DFT results

monoclinic zirconia (P2₁/c), Cl_O–Hᵢ complex, charge +1, spin 1/2, on the O site with 3 Zr at a mean 2.09 Å, about C1 symmetry, nucleus: Zr with 7 O at 2.05 to 2.29 Å, 3.17 Å from the atom with the most spin; DFT-HSE06 (remark: not checked against measurements; this charge is never the stable one); quadrupolar coupling constant of ⁹¹Zr -9.63 MHz; η_EFG 0.27
HZO (Pc), C_O–W_Hf complex, polar orthorhombic phase, Hf and Zr in alternate (001) planes, charge -1, spin 1/2, on the O site with 1 Hf and 2 Zr at a mean 2.11 Å, about C1 symmetry, nucleus: Zr with 7 O at 2.04 to 2.24 Å, 3.41 Å from the atom with the most spin; DFT-HSE06 (remark: not checked against measurements); quadrupolar coupling constant of ⁹¹Zr -19.2 MHz; η_EFG 0.55